Simulation summary

With HISS, we obtain for ZrGa (Cmcm) a calculated electronic band gap of 0.00 eV. Calculations on LiLuNiSi (F-43m) with DFT (r2SCAN) yield a calculated electronic band gap of 0.74 eV. With optPBE-vdW, we obtain for Ti2NbNi3Cu3Al3 (Imm2) (at 5 GPa) a calculated electronic band gap of 0.00 eV. With hybrid DFT (HSE06), we obtain for Ag4Cd2SiGeS8 (Pm) ((001) plane strained biaxially by +2%, remaining dimensions unchanged) a calculated electronic band gap of 1.95 eV. With r2SCAN0, we obtain for AgGaSe2 (silver gallium diselenide) (P-4m2) a calculated electronic band gap of 1.83 eV. In the lab, AgGaSe2 (chalcopyrite, I-42d) shows a band gap of 1.8 eV (298 K, direct). Calculations on Ir2Ni2Ge3Si (Pm) (-1.5% biaxial strain parallel to (010)) with DFT (r2SCAN) yield a calculated electronic band gap of 0.00 eV. With hybrid DFT (HSE06), we obtain for NiAs-type vanadium(II) sulfide (at 2.5 GPa) a calculated electronic band gap of 0.00 eV. With hybrid DFT (HSE06), we obtain for Hf2PtGe (P21/m) (+0.5% biaxial strain in the (001) plane) a calculated electronic band gap of 0.00 eV.